First-principles data

At the r²SCAN on HSE06 geometries level, Zn_Si-Fe_i in diamond cubic silicon (charge 0, spin 2, about Cs symmetry, nucleus: Si with 4 Si at 2.34 to 2.41 Å and 1 Fe at 2.48 Å, 2.48 Å from the atom with the most spin, mean of 2 alike) shows a Voronoi spin population of the atom of 0.051 electrons.